First-principles data

r²SCAN run on amorphous InGaZnO4, Zn atom (with a share of the trapped electrons; neighbours O at 2.08, 2.08, 2.08 and 2.30 Å; nearest metal Zn at 2.53 Å; 1.79 Å from the defect) at an O vacancy holding one H (charge -1; as H on metal; the missing O was bonded to 3 In and 1 Zn; nearest metals Zn at 1.5 Å, Zn at 1.7 Å, Zn at 1.8 Å, Zn at 2.4 Å and Zn at 3.2 Å) (remark: not checked against measurements; a learned potential made the glass; metals trap two of the electrons, and in HSE06 such forms are almost never as stable as charge +1; includes a lasting rearrangement of the glass; without the cell's charged background, about 0.2 eV higher per unit of positive charge; with the core hole its sign may differ) finished: initial-state Zn 1s binding-energy shift (relative to its element's mean in the defect-free film) = 0.64 eV, initial-state Zn 1s binding-energy shift (relative to the same atom without the defect) = 0.62 eV